Simulation summary

[HSE06] hydrogen interstitial (H_i) in a-In-Ga-Zn-O with In:Ga:Zn = 1:4:1, mean of 5 sites, each with 1 Ga nearest neighbours (remark: a learned potential made the glass; not checked against measurements; in r2SCAN it would probably ionise first at some sites): easiest single-hop barrier for hydrogen migration among the metal cations, charge state -1 = 0.98 eV
[r²SCAN] amorphous In-Ga-Zn oxide (In:Ga:Zn = 3:1:2), Zn atom (bonded to 4 O at 1.90 to 2.07 Å), defect-free, quenched sample 6 (remark: such values missed their lab check; a learned potential made the glass): ⁶⁷Zn quadrupole coupling constant (C_Q) = 18.6 MHz, quadrupolar asymmetry parameter ηQ = 0.80
[LAK on r²SCAN geometries] amorphous gallium zinc oxide with an atomic Ga:Zn ratio of 1:2, Ga atom (bonded to 5 O at 1.87 to 2.08 Å), melt-quench model no. 1, without defects (remark: such values missed their lab check; a learned potential made the glass): ⁷¹Ga QCC (C_Q) = -11.0 MHz
[RPBE//rev-vdW-DF2] surface reaction Al(N(CH3)2)3Cl(ads) → Al(N(CH3)2)2Cl(ads) + N(CH3)2(ads) on Al3Sc(111) with mixed Al/Sc termination (remark: this method puts whole depositions too far uphill): reaction energy relative to isolated adsorbed species, without coadsorbate interactions = -0.30 eV